Computed values

[DFT-HSE06] Cu4Al4S4TeSe3 (Pm): heat of formation = -0.77 eV atom⁻¹
[DFT (LDA)] hexagonal diamond Si (P63/mmc), Cd substituting for Si, 1 in 48 (remark: doubtful): net μ_spin per cell = 0.000 μB
[DFT (LDA)] AgRu (11-20) (R-3m, #166), 9.5 Å slab: workfunction = 4.48 eV
[DFT-HSE06] Ti2VMoC4 (R3m), (11-20) surface, 6.0 Å film: workfunction = 4.01 eV
[DFT-HSE06] BaEuFe2O5 (P4/mmm, #123), V_O^0 (site 2 of 2), 36-atom host supercell (remark: not the ground state): net μ_spin per cell = 60.07 μB, highest spin moment of any atom = 6.207 μB
[DFT-r2SCAN] NaLuO2 (R-3m), (10-10) surface, 3.8 Å film: surface energy per unit area = 1.47 J/m^2
[DFT-HSE06] NpIr2Si2 (Cmme, #67), V_Si^0 (4-fold site), 30-atom host supercell (remark: not the ground state): mean density of states in a window of roughly ±0.4 eV centred on E_F = 0.368 states/eV per atom, spin polarization near E_F = 5.74 %, net μ_spin per cell = 22.87 μB, highest spin moment of any atom = 3.609 μB
[DFT-HSE06] Ca2Pd4InSb3 (P-4m2, #115), Ca_Pd^0 (site 2 of 3), 30-atom host supercell: mean density of states in a window of roughly ±0.4 eV centred on E_F = 0.359 states/eV per atom